DFT results

| Compound | Symmetry | Case | Theory | Remark | Result |
|---|---|---|---|---|---|
| polar o-ZrO2 with 6.25% of the cations replaced by Al and 1.56% of the O sites left vacant as compensation | - | ε = +1% (biaxial), (111) film, Zr30Al2O63 SQS supercell, uniform P reversal, spacer and polar layers trading places | PBEsol | the same calculation in r2SCAN+rVV10 missed its lab check; real films switch at far lower fields | intrinsic switching field from the maximum slope of the energy path, forward 5.1 MV/cm; intrinsic coercive field from the maximum slope of the switching path, backward 2.1 MV/cm |
| 4-layer MoSe2 with AbA CaC AbA BcB stacking | - | sites labeled bottom to top, uppercase for anions and lowercase for cations | r²SCAN+rVV10 | not checked against measurements | CBM weight on layer 1 from the bottom 16 %; CBM weight on layer 2 from the bottom 46 %; CBM weight on layer 3 from the bottom 30 %; CBM weight on layer 4 from the bottom 8 % |
| Cu2O(100) with 5.6 bridging OH per nm² (a model of copper's native oxide) | - | reaction [C4H9S]* + MoCl5 → Cl* + [C4H9S]MoCl4 at a full inhibitor layer of butanethiol (bound by BuSH + OH* → C4H9S* + H2O; 5.6 per nm²), less one molecule per cell,, 1.43 nm² cell, gas at 10 Pa | transition-state theory on HSE06-D3(BJ)//r²SCAN+rVV10 | not checked against measurements; from a constrained structure, not a true saddle; its electronic state is in doubt; the products lie above the transition state; with estimated vibrations | log10 of the first-order rate constant for reaction of the adsorbed species, in s⁻¹, at 400 °C 2.7 |
| α-quartz SiO2 | P3221 | Bi on Si's site | r2SCAN | - | dNN(Bi–O) at q = 0 2.07 Å; Bi displacement from the ideal lattice site, charge state 0 0.38 Å; dNN(Bi–O) at q = -1 2.13 Å; Bi displacement from the ideal lattice site, charge state -1 0.76 Å; dNN(Bi–O) at q = -3 2.19 Å; Bi displacement from the ideal lattice site, charge state -3 0.83 Å |
| SiI2N(CH3)2 adsorbed on Si-terminated tetragonal WSi2(112) | - | - | rev-vdW-DF2 | - | sum of net atomic Bader charges over the adsorbate -0.48 e; adsorbate-induced work function change, one adsorbate per 1.24 nm² -0.58 eV; wavenumber of the stiffest harmonic adsorbate mode 3048 cm^-1 |
| titanium-doped zinc blende GaN, 12.5% of cation sites, with vacancy compensation on 4.17% of cation sites | - | unstressed, disorder represented by a single Ga40Ti6N48 quasirandom cell | LDA | not checked against measurements | a-axis length 4.470 Å |
| gas-phase dissociative electron attachment e⁻ + Si(iBu)F3 → SiF3⁻ + iBu | - | - | ωB97M-V//ωB97X-D3(BJ) | not checked against measurements | thermochemical threshold at 0 K 1.75 eV |
| a-Si3N4 with an areal density of 4.3 per nm² for NH2 and 4.3 per nm² for NH | - | reaction N-H* + MoO2Cl2 → N-MoO2Cl* + HCl at a full inhibitor layer of CF3C2H4SH (bound by CF3C2H4SH + NH2* → C3H4SF3* + NH3; 3.4 per nm²), less one molecule per cell,, 1.16 nm² supercell | rev-vdW-DF2//r²SCAN+rVV10 | not checked against measurements; a lower path may exist; its edge-sharing tetrahedra may be unusually reactive; one patch of a glass that a learned potential made; the reference layer relaxed to a lower form; the slab has a lower form | saddle-point energy relative to the isolated reactants 0.30 eV; Ea from the adsorbed state 0.97 eV |